Computed values

When cubic CrSn12 in No. 204 is calculated with DFT (r2SCAN), the bulk modulus K is 48 GPa.
We ran hybrid DFT (HSE06) on tetragonal Cu2TlIn5P4S4 in No. 121 and found that its volume per atom is 23.7 A^3/atom.
We ran DFT (r2SCAN) on Y3PbB in Pm-3m and found that its formation enthalpy is -0.59 eV atom⁻¹.
When trigonal ScLuAl2O6 in No. 164 is calculated with SevenNet-l3i5+D3(BJ) (machine-learned potential), the min. optical phonon freq. at Γ (imag. as negative) is 104.1 cm^-1.
We ran MS2 on Ag2AlGaSe4 in I-4 (remark: doubtful: it includes the strain energy of another functional's geometry) and found that its formation enthalpy is -0.51 eV atom⁻¹.
We ran DFT (LDA) on Ga4AlP5 in R3m and found that its calculated band gap is 1.47 eV.
When trigonal Ti3Re8Al in No. 156 (+3% biaxial strain in the (0001) plane) is calculated with DFT (PBEsol) (remark: doubtful: the average over energy may be far from the value at the Fermi level itself, and can even change the other way), the density of states within about 0.4 eV of the Fermi energy is 0.851 states/eV per atom.
When triclinic C14N2H6TeSe in No. 1 is calculated with r2SCAN+D4, the calculated minimum direct band gap is 1.757 eV.
We ran PBEsol+DMFT on tetragonal Ba2CuO2ClBr in No. 107 (on the lattice of Sr2CuO2ClBr) and found that its largest local d moment surviving at long times in the paramagnet is 0.789 μ_B and its max. instantaneous d moment is 0.914 μ_B.
We ran PET-OMat-S (machine-learned potential) on TiAl3-type Pd3In in No. 139 (+1.5% uniaxial strain along [100]) and found that its volume per atom is 16.5 A^3/atom.
When monoclinic InCu7O4 in No. 12 is calculated with PBEsol0, the calculated band gap is 1.83 eV.
We ran DFT (r2SCAN) on tetragonal TaMn2Ga in No. 123 (+3.6% biaxial strain in the (001) plane, other dimensions held) and found that its density of states within about 0.2 eV of the Fermi energy is 0.604 states/eV per atom, its mean carrier speed at the Fermi energy is 3.532 10⁵ m/s and its near-EF spin polarization is 21.90 %.
When tetragonal LaAgO in No. 129 is calculated with MACE-MPA-0 (machine-learned potential), the volume per atom is 21.3 A^3/atom.
We ran DFT (r2SCAN) on Eu3SnZnTe5 in R3m (+1.5% biaxial strain in the (0001) plane) (remark: doubtful: the average over energy may be far from the value at the Fermi level itself, and can even change the other way) and found that its density of states within about 0.2 eV of the Fermi energy is 0.963 states/eV per atom and its near-EF spin polarization is 95.08 %.
When monoclinic TiVRh in No. 13 (+3% biaxial strain in the (001) plane, other dimensions held) is calculated with hybrid DFT (HSE06), the calculated band gap is 0.00 eV.
When cubic Ti6Ga2O in No. 225 is calculated with hybrid DFT (HSE06), the calculated minimum direct band gap is 0.513 eV.
When tetragonal PuGa in No. 139 (+0.75% uniaxial strain along [110]) is calculated with DFT (PBEsol), the calculated band gap is 0.00 eV.
When tetragonal Ba2Pt2Pd2P3 in No. 119 is calculated with HSE12s, the density of states within about 0.2 eV of the Fermi energy is 0.305 states/eV per atom.
When monoclinic RbInI4O12 in No. 5 (+1% biaxial strain in the (001) plane, other dimensions held) is calculated with hybrid DFT (HSE06), the calculated minimum direct band gap is 4.568 eV.
When MgAuSb in P63mc is calculated with MACE-MPA-0 (machine-learned potential), the volume per atom is 23.4 A^3/atom.
We ran hybrid DFT (HSE06) on trigonal Ag8CuSn3 in No. 156 and found that its volume per atom is 19.8 A^3/atom.
When trigonal Hf2Sn3S4Se6 in No. 156 (+0.75% biaxial strain in the (0001) plane) is calculated with r2SCAN+D3(BJ), the directionally averaged hole effective mass (harmonic mean) is 0.305 m_e, the strain energy per atom is 1.227 meV atom⁻¹ and the mean in-plane stress σ∥ (positive = tensile) is 1.109 GPa.
We ran vdW-DF-cx on Cu2ZnTiSe4 in I-42m and found that its volume per atom is 22.4 A^3/atom.
When tetragonal La2Ir4GaSn3 in No. 115 is calculated with r2SCAN+SOC, the volume per atom is 21.2 A^3/atom.
When trigonal Co6PtGe4 in No. 156 (-3% biaxial strain in the (0001) plane) is calculated with DFT (PBEsol), the unit-cell edge length a is 3.831 Å, the c-axis lattice parameter is 10.82 Å, the density is 10.13 g cm⁻³, the average nearest-neighbour interatomic distance is 2.315 Å, the minimum first-shell coordination distance d_min of Co is 2.220 Å and the longest Co bond length in the first coordination shell is 3.245 Å.
We ran DFT (r2SCAN) on BaLuTe2F in P4/mmm and found that its G_Hill is 29.68 GPa, its VRH Young's modulus is 74.49 GPa, its elastic constant C11 is 107.2 GPa, its elastic constant C12 is 26.05 GPa and its elastic constant C13 is 12.87 GPa.
We ran MACE-MPA-0 (machine-learned potential) on orthorhombic ScZr2As in No. 63 and found that its volume per atom is 21.0 A^3/atom.
When rhombohedral ScGe3O6H3 in No. 160 is calculated with mBJ (remark: doubtful), the directionally averaged hole effective mass (harmonic mean) is 4.572 m_e.
We ran DFT (r2SCAN) on tetragonal Tl2MnGeTe4 in No. 121 and found that its G_Hill is 11.87 GPa, its VRH Young's modulus is 30.58 GPa, its largest local spin magnetic moment μ_spin is 4.497 μ_B, its VRH Poisson's ratio is 0.287, its longitudinal sound velocity vl (polycrystalline) is 2.428 km s⁻¹ and its transverse elastic wave velocity in the polycrystal is 1.326 km s⁻¹.
We ran DFT (PBEsol) on hexagonal TiW2AlC2 in No. 194 (+3% biaxial strain in the (0001) plane) and found that its density of states within about 0.4 eV of the Fermi energy is 0.450 states/eV per atom, its strain energy per atom is 30.23 meV atom⁻¹ and its mean in-plane stress σ∥ (positive = tensile) is 12.59 GPa.
When In7AlP8 in Pmm2 is calculated with DFT (PBEsol), the density is 5.455 g cm⁻³, the average nearest-neighbour interatomic distance is 2.510 Å, the unit-cell edge length a is 5.093 Å, the cell parameter along the b axis is 5.185 Å, the c-axis lattice parameter is 12.43 Å and the ⟨d⟩ from the P site to its 8 NNs is 2.938 Å.
When Y2Pt4ZnIn3 in P-4m2 is calculated with DFT (r2SCAN), the density is 11.00 g cm⁻³, the average nearest-neighbour interatomic distance is 2.749 Å, the unit-cell edge length a is 4.081 Å, the c-axis lattice parameter is 12.39 Å and the average distance from the In site to its first coordination shell is 2.731 Å.